Simulation summary

Calculations on a Zn atom (bonded to 4 O at 1.91 to 2.09 Å) in amorphous In-Ga-Zn-O (In:Ga:Zn = 1:1:2) (quenched, defect-free, sample ID 5) with HSE06 on r2SCAN geometries (remark: such values missed their lab check; a learned potential made the glass) yield a ⁶⁷Zn quadrupolar coupling constant C_Q of -22.8 MHz.
Calculations on a carbon substitutional next to the carbon interstitial in diamond cubic Si (charge 0, spin 1, about D2d symmetry, nucleus: Si with 4 Si at 2.34 to 2.36 Å, 3.95 Å from the atom with the most spin, mean of 4 alike) with PBEsol on HSE06 geometries (remark: the isotropic part lacks core polarization) yield a Fermi-contact hyperfine coupling a for silicon-29 of 0.12 MHz and an anisotropic part b of the silicon-29 hyperfine interaction (where A∥ = a + 2b) of -0.14 MHz.
Calculations on an O atom (bonded to 2 In and 2 Ga; 2.78 Å from the defect) at an O vacancy holding one H (charge -1; as H on metal; the missing O was bonded to 3 Ga; nearest metals Ga at 1.9 Å, Ga at 2.4 Å, Ga at 2.5 Å, Ga at 2.7 Å and Zn at 3.4 Å) in amorphous InGaZnO4 (cooled at 3 K/ps) with DFT-r2SCAN (remark: such values missed their lab check; a learned potential made the glass; it may ionize in a larger cell; metals trap two of the electrons, and in HSE06 such forms are almost never as stable as charge +1) yield a ¹⁷O NMR quadrupolar coupling parameter C_Q of 3.58 MHz and an asymmetry parameter η of the electric field gradient tensor of 0.20.
With r2SCAN ΔSCF on r2SCAN+rVV10 geometries, we obtain for a surface Mo atom (bonded to H and 10 Mo, and to 2 C of the adsorbate; level with the adsorbate-free surface's top heavy atom) beside the adsorbed product of the step Cu(acac)2 → Cu(acac)* + acac* on bare (110)-oriented molybdenum surface (surface concentration Γ = 0.89 nm⁻²) (remark: its lab check passed, but had no case like this; the product may have lower forms) a Mo 3d5/2 BE (vs. E$_{F}$, one-point calibration to experiment) of 227.71 eV, a Mo 3d5/2 BE shift from the substrate signal of -0.18 eV, an initial-state component of the Mo 3d5/2 binding energy shift with respect to the substrate line of -0.09 eV and a final-state contribution to the Mo 3d5/2 core-level shift relative to the substrate peak of -0.09 eV.
With scalar-relativistic Hartree-Fock, we obtain for the Li–Ti pair (neutral atoms, isolated) (lowest-energy state found, separate α and β spatial orbitals) (remark: unlike r2SCAN's) a number of spin-up minus spin-down electrons with the atoms 0.15 Å apart of 5 and a number of spin-up minus spin-down electrons with the atoms 1 Å apart of 3.
Calculations on β-Ga$_{2}$O$_{3}$ (space group C2/m) doped with 6.3×10²⁰ cm⁻³ Si substituting for 1.67% of the Ga (neutral dopant in a periodic supercell, site coordinated by 4 O, undoped r2SCAN lattice parameters, without SOC) with LAK on r2SCAN geometries (remark: not checked against measurements) yield a scattering potential of the dopant for conduction electrons (product of cell volume and r.m.s. matrix element, wave vector change 0.56 Å⁻¹, 0.92 eV from the band edge) of 26 eV Å³.
Calculations on a Ti atom (bonded to 5 N at 2.00 to 2.15 Å and 1 C at 2.15 Å; bonded to the added C; in the electrode's outer plane) at C on O's site (in the electrode's outer plane) in a stack of TiN(001)/amorphous HfO$_{2}$/TiN(001) with an excess of 5.2 O atoms nm⁻² with r2SCAN ΔSCF (remark: atoms' shifts narrowly missed their lab check; one small model of the interface; the stack has a lower, rebuilt form; includes a wider rearrangement of the stack; atoms move off their sites) yield a Ti 2p3/2 BE (vs. E$_{F}$, calibrated to one measured line) of 455.49 eV and a ΔBE of Ti 2p (reference: mean line inside the electrode, defect absent) of 0.43 eV.
Calculations on wz-Al$_{0.75}$Sc$_{0.25}$N with a cation-site Y concentration of 8.33% ((0001) film, ε$_{xx}$ = ε$_{yy}$ = +3%, single SQS cell (Al$_{32}$Sc$_{12}$Y$_{4}$N$_{48}$), single ferroelectric domain) with r2SCAN+rVV10 yield a clamped-ion piezoelectric coefficient e33 of -0.28 C/m², an ion-relaxation contribution to e33 of 3.50 C/m² and an elastic stiffness coefficient C33, clamped-ion contribution of 333 GPa.
Calculations on the first transition state in the aqueous cleavage of the B-O bond of [B(OH)F2-OSiH3]⁻ (a cluster model of borosilicate glass) by HF (3 further explicit waters, etchant at 1 mol/L, dissociative path; at this point: B-O breaks and H transfer) with B3LYP-D4/C-PCM yield a B-O bond distance (bond to the leaving group) of 2.308 Å and an imaginary-mode frequency ν$_{i}$ (magnitude) of 65 cm⁻¹.
Calculations on gaseous MoCl(CO)2 (name: dicarbonylchloromolybdenum) with ωB97M-V//ωB97X-D3(BJ) (remark: a ground state's spin is unsure) yield an energy change on structural relaxation of the cation after vertical ionization of -0.65 eV and a change in anion energy upon geometry optimization from the neutral structure of -0.35 eV.
Calculations on the reaction HfCl4 → HfCl3* + Cl* at a full inhibitor layer of butylamine (bound by BuNH2 + OH* → C4H10N* + H2O; 4.2 per nm²), less one molecule per cell, on amorphous HfO$_{2}$ with 6.7 OH/nm² (10 Pa gas pressure, 1.19 nm² cell) with transition-state theory on HSE06-D3(BJ)//r2SCAN+rVV10 (remark: not checked against measurements; an unconfirmed saddle; one patch of a glass that a learned potential made; the product can fall back, so it assumes a further step that takes 1 s; with estimated vibrations) yield a log10 of the net turnover frequency in s⁻¹ at 150 °C, neglecting competing reactions of -3.0, a log10 of the net turnover frequency in s⁻¹ at 250 °C, neglecting competing reactions of -2.4 and a log10 of the net turnover frequency in s⁻¹ at 350 °C, neglecting competing reactions of -2.1.
Calculations on a Si atom (bonded to 3 H and N, and to 2 Ni of the surface) of intact adsorbed trisilylamine on NiSi(010) (clean surface, Pnma indexing, b = shortest axis) (surface concentration Γ = 0.89 nm⁻²) with RPBE ΔSCF on r2SCAN+rVV10 geometries (remark: not checked against measurements; the thin slab distorts; the surface is metastable, as it has a lower form; partly dissociated, with a bond stretched by over 18%; at best metastable, as a reacted form is lower) yield a Si 2p3/2 XPS chemical shift vs. Si bonded to 3 H and N in the free SiH$_{3}$(NSi$_{2}$H$_{6}$) molecule, corrected by adding the work function of the surface without the adsorbate of -1.47 eV.